{"compound": "PtHfSi2", "space_group": "Pmn21, No. 31", "method": "PBE", "atomic volume [Å³ per atom]": 15.7}
{"compound": "BiSb3Se2Te4", "space_group": "Cm", "system": "neutral Sb-on-Se antisite (6-fold site), 30-atom cell", "method": "PBE+D3(BJ)", "calculated E_LUMO − E_HOMO [eV]": 0.000}
{"compound": "Pb7S5Te2", "space_group": "P-1, No. 2", "system": "Sb(Pb) center (next to 5 S and 1 Te), 1 in 14", "method": "PBEsol", "energy of substitution [eV]": 1.13}
{"compound": "Sn4Ag3AuCuNi3", "space_group": "P2/m, No. 10", "method": "PW91", "electronic DOS in a window of about ±0.4 eV centered on the Fermi energy [states/eV per atom]": 0.402}
{"compound": "WSiC2", "space_group": "R3m", "method": "PET-OMAD-S (machine-learned potential)", "atomic volume [Å³ per atom]": 11.5}
{"compound": "Li2ClI(11-20) slab", "space_group": "R-3m, No. 166", "system": "4.0 Å film", "method": "HSE06", "CBM depth below vacuum [eV]": 1.85}
{"compound": "SnHgNP", "space_group": "P3m1, No. 156", "method": "PBE", "remark": "doubtful", "single-crystal elastic constant C44 [GPa]": 16.97, "νH": 0.319, "longitudinal sound speed in the polycrystalline material [km/s]": 3.791, "polycrystalline shear wave velocity [km/s]": 1.956, "Debye temperature from elastic constants [K]": 233.1}
{"compound": "Ga4SbP3", "space_group": "P-43m, No. 215", "method": "r2SCAN", "atomic volume [Å³ per atom]": 22.2}
{"compound": "sodium lanthanum oxide (NaLaO2)", "space_group": "I41/amd, No. 141", "system": "(110)-oriented surface, 6.8 Å film", "method": "PBE", "average nearest-neighbor distance [Å]": 2.249, "slab thickness between the outermost nuclei [Å]": 4.809, "minimum interatomic distance [Å]": 2.228}
{"compound": "hcp metallic lithium(0001) slab", "system": "12.7 Å film", "experiment": "bulk Li (phase not stated): band gap = 0 eV (a metal, no gap)", "method": "PBEsol", "calculated energy gap [eV]": 0.00}
{"compound": "Pd3Ni3Ge2Si", "space_group": "Pm", "method": "PBEsol", "average distance between Pd and its 11 nearest neighbours [Å]": 2.692}
{"compound": "ScGa3O6", "space_group": "R3", "system": "neutral Sc-on-Ga antisite (site 3 of 3), 40-atom cell", "method": "PBEsol", "calculated largest energy gap near the Fermi level [eV]": 3.096, "calculated E_LUMO − E_HOMO [eV]": 3.096}